Simulation summary

RPA@r2SCAN run on Al2GaC (space group #166) finished: ΔHf = -0.1 eV per atom
MACE-MPA-0 (machine-learned potential) run on Al5P2As2Sb (space group C2) finished: ΔHf = -0.5 eV per atom
r2SCAN+D3(BJ) run on Sb2PTe3 (space group #8) finished: ΔHf = 0.0 eV per atom
PET-OMat-S (machine-learned potential) run on Pb2IrU (space group #71) finished: ΔHf = 0.1 eV per atom
LDA run on Ir10VNb (space group #12) (remark: doubtful: it includes the strain energy of another functional's geometry) finished: ΔHf = -0.3 eV per atom
MACE-MPA-0 (machine-learned potential) run on Bi2GaMgPd8Mn4 (space group #12) finished: ΔHf = -0.3 eV per atom
RPA@r2SCAN run on Li3NaO4 (space group #2), ordering with P-1 symmetry, 56% of pairs unlike (remark: doubtful: it includes the strain energy of another functional's geometry) finished: ΔHf = -1.5 eV per atom
HSE06 run on Cd3PtAu2 (space group P4/mmm) (remark: doubtful: it includes the strain energy of another functional's geometry) finished: ΔHf = -0.3 eV per atom
LAK run on Au3AsSe3 (space group #161) (remark: doubtful: it includes the strain energy of another functional's geometry) finished: ΔHf = -0.2 eV per atom
HSE06 run on In3Al2N2Sb3 (space group R3m) (remark: doubtful: it includes the strain energy of another functional's geometry) finished: ΔHf = 0.1 eV per atom
N12 run on CoRhZr4 (space group #97) finished: ΔHf = -0.4 eV per atom
r2SCAN run on TiRh2Al5 (space group P2/m) finished: ΔHf = -0.6 eV per atom
PET-OMat-S (machine-learned potential) run on PdZr3Si3 (space group #12) finished: ΔHf = -0.9 eV per atom
PBEsol run on IrMnSc (space group #74) finished: ΔHf = -0.6 eV per atom
SevenNet-l3i5 (machine-learned potential) run on Ni8Ir (space group #139) finished: ΔHf = 0.0 eV per atom
MS-PBEl run on GaTa2Si (space group #194) (remark: doubtful: it includes the strain energy of another functional's geometry) finished: ΔHf = 0.0 eV per atom
HSE06 run on Pb3P2O8 (space group #12) (remark: doubtful: it includes the strain energy of another functional's geometry) finished: ΔHf = -2.0 eV per atom; vs experiment: Pb3P2O8 (C2/c): formation enthalpy -620.3 kcal/mol (single crystal, 298 K)
rVV10 run on In2Te2ClBr (space group #8) finished: ΔHf = -0.6 eV per atom
PBEsol run on K4HClBr2 (space group #10) finished: ΔHf = -1.5 eV per atom
PET-OMat-S (machine-learned potential) run on NiTaSi (space group #62) finished: ΔHf = -0.7 eV per atom
PBEsol run on FeIn5 (space group I4/mcm) finished: ΔHf = 0.1 eV per atom
SOGGA run on Bi2VZr3Ti3 (space group #189) finished: ΔHf = -0.3 eV per atom
MACE-MPA-0 (machine-learned potential) run on tin(II) sulfide (space group #31) (remark: doubtful: it includes the strain energy of another functional's geometry) finished: ΔHf = -0.4 eV per atom; vs experiment: SnS (Pnma): formation enthalpy -100 kJ/mol (298 K)
r2SCAN+SOC run on CaSr4Ba (space group #38) (remark: doubtful: it includes the strain energy of another functional's geometry) finished: ΔHf = 0.0 eV per atom
TM run on Zn4HgCd3S8 (space group #160) (remark: doubtful: it includes the strain energy of another functional's geometry) finished: ΔHf = -0.6 eV per atom
r2SCAN run on PdNi4La2Si3 (space group #115) finished: ΔHf = -0.7 eV per atom
AM05 run on Sr4SbPBr2 (space group #11) (remark: doubtful: it includes the strain energy of another functional's geometry) finished: ΔHf = -1.6 eV per atom
HSE06 run on Ba3ZnTaNbO9 (space group P3m1) finished: ΔHf = -2.9 eV per atom
PET-MAD-S 1.6 (machine-learned potential) run on Zn2RaP2 (space group #164) finished: ΔHf = -0.7 eV per atom
rev-vdW-DF2 run on BiSb3As4S4 (space group #8) finished: ΔHf = -0.2 eV per atom
r2SCAN run on PtPd2Ti3Ge2Si (space group #38) finished: ΔHf = -0.8 eV per atom
PBEsol run on RhCaP (space group #131) finished: ΔHf = -0.5 eV per atom